DFT results

monoclinic Cs2TeF7 (space group C2/c) was studied in r2SCAN shifted to the HSE06 gap, where its refractive index at long wavelengths equals 1.60, its electronic permittivity equals 2.55, its refractive index at 589 nm equals 1.54, its birefringence at long wavelengths equals 0.018, its birefringence at 589 nm equals 0.091 and its onset of direct absorption at 1 per μm equals 1.70 eV. monoclinic Y4MgSe7 (space group Cm) was studied in r2SCAN+rVV10, where its electrons per atom (filled shells, Y 4d) equals 1.8, its electrons per atom (filled shells, Se 4p) equals 4.8 and its band centre from the valence band top (filled shells, Se 4p) equals -2.38 eV. monoclinic Ca2CeF8 (space group C2/m) was studied in r2SCAN meta-GGA, where its volume equals 12.5 Å³ per atom. Within r2SCAN meta-GGA, CrZn8 (space group I4/mmm) is found to have an elastic constant (C11) of 139 GPa, an elastic constant (C12) of 69.4 GPa, an elastic constant (C13) of 76.9 GPa, an elastic constant (C33) of 140 GPa, an elastic constant (C44) of 49.8 GPa and an elastic constant (C66) of 33.2 GPa.